Ba$_3$Ca (P-6m2), (11-20) facet, 8.4 Å thin film / vdW-DF3-opt2 (remark: doubtful: it includes the strain energy of another functional's geometry) / surface energy: 0.42 J/m²
Ca$_4$Au$_5$In (P4/mmm), (110) facet, 5.0 Å thin film / PBEsol / surface energy: 0.63 J/m²
MgInBr$_3$ (Pnma), (010) facet, 7.8 Å thin film / AM05 (remark: doubtful: it includes the strain energy of another functional's geometry) / surface energy: 0.18 J/m²
ferropseudobrookite (iron dititanate), (001) facet, 5.0 Å thin film / r2SCAN+rVV10 (remark: doubtful: it includes the strain energy of another functional's geometry) / surface energy: 1.56 J/m²
Nb$_3$MoRu (Cmcm), (001) facet, 9.0 Å thin film / PBEsol / surface energy: 2.75 J/m²
Zr$_4$CoNi (I422), (100) facet, 6.3 Å thin film / PBEsol / surface energy: 2.09 J/m²
Ca3Ni2Sn4 (C2/m), (010) surface, 9.1 Å film / r2SCAN / surface energy: 0.88 J/m²
KZnSb (P-6m2), (11-20) facet, 6.7 Å thin film / LDA / surface energy: 0.58 J/m²
Y$_2$SnN (R-3m), (11-20) facet, 3.5 Å thin film / MACE-MPA-0 (machine-learned potential) / surface energy: 0.80 J/m²
Sr3As2 (Immm), (100) surface, 13.7 Å film / r2SCAN / surface energy: 0.77 J/m²
NbCo$_2$ (P6$_3$/mmc), (10-10) facet, 4.1 Å thin film / PET-OMat-S (machine-learned potential) / surface energy: 2.51 J/m²
Ta$_2$Al$_3$ (Fdd2), (100) facet, 6.8 Å thin film / r2SCAN / surface energy: 1.78 J/m²
CaPtP (P6$_3$/mmc), (11-20) facet, 6.0 Å thin film / r2SCAN / surface energy: 1.32 J/m²
ZnVO$_3$ (Pnma), (100) facet, 5.1 Å thin film / HSE06 (remark: doubtful: it includes the strain energy of another functional's geometry) / surface energy: 0.80 J/m²
AgHg$_2$AlS$_4$ (I-42m), (100) facet, 11.5 Å thin film / PBEsol / surface energy: 0.40 J/m²
YB$_2$C (Pbam), (010) facet, 3.4 Å thin film / optB86b-vdW (remark: doubtful: it includes the strain energy of another functional's geometry) / surface energy: 2.70 J/m²
HfNb2Mo (P4/mmm), (110) surface, 6.8 Å film / HSE06 (remark: doubtful: it includes the strain energy of another functional's geometry) / surface energy: 2.24 J/m²
TiNi4 (I4/m), (110) surface, 4.0 Å film / r2SCAN / surface energy: 2.77 J/m²
RhPdZnGa (F-43m), (110) surface, 17.0 Å film / HSE06 (remark: doubtful: it includes the strain energy of another functional's geometry) / surface energy: 1.33 J/m²
K$_2$NaScF$_6$ (I4/m), (100) facet, 11.9 Å thin film / r2SCAN+D3(BJ) / surface energy: 0.81 J/m²
CaSb (R3m), (11-20) surface, 9.7 Å film / PBEsol / surface energy: 0.74 J/m²
Ti$_3$Al$_7$ (C2/m), (110) facet, 11.2 Å thin film / HSE06 (remark: doubtful: it includes the strain energy of another functional's geometry) / surface energy: 1.84 J/m²
Ti$_3$MoAl$_2$ (P-3m1), (10-10) facet, 11.6 Å thin film / r2SCAN+rVV10 / surface energy: 2.63 J/m²
YRhPO (P4/nmm), (100) facet, 3.9 Å thin film / MS-B86bl (remark: doubtful: it includes the strain energy of another functional's geometry) / surface energy: 1.12 J/m²
phosphorus pentabromide (PBr$_5$) (Pbcm), (010) facet, 8.8 Å thin film / MS0 (remark: doubtful: it includes the strain energy of another functional's geometry) / surface energy: 0.05 J/m²
MnSn$_4$Te$_5$ (I4), (110) facet, 6.9 Å thin film / r2SCAN (remark: not the ground state) / surface energy: 0.21 J/m²
AuCoS$_2$ (R-3m), (10-10) facet, 3.8 Å thin film / PBEsol (remark: doubtful) / surface energy: 0.91 J/m²
Mg2IrSi2 (P4/mbm), (100) surface, 9.3 Å film / MACE-MPA-0 (machine-learned potential) / surface energy: 1.20 J/m²
CrNi$_5$ (P4/mmm), (110) facet, 5.2 Å thin film / r2SCAN (remark: doubtful: it includes the strain energy of another functional's geometry) / surface energy: 2.32 J/m²
NbW$_2$ (P-3m1), (10-10) facet, 15.6 Å thin film / PBEsol / surface energy: 3.65 J/m²
InAl5As6 (C2), (100) surface, 18.3 Å film / PBEsol / surface energy: 0.80 J/m²
La$_3$PSe$_2$ (C2/m), (010) facet, 12.7 Å thin film / HSE06 (remark: doubtful: it includes the strain energy of another functional's geometry) / surface energy: 1.23 J/m²